Simulation summary

A neutral O interstitial in AgAl (space group P21/m) (32-atom cell, Ag-rich) was studied in r2SCAN meta-GGA, where its formation enthalpy equals -3.19 eV. A Fe_Pt center (site 1 of 3) in ZnPt5Co4 (space group No. 123) (dopant: Fe, 5%) was studied in r2SCAN meta-GGA (remark: doubtful: differences from other cells or methods may come from unequal k-meshes, smearings or other settings), where its net magnetic moment of the simulation cell (spin only) equals 41.55 μ_B.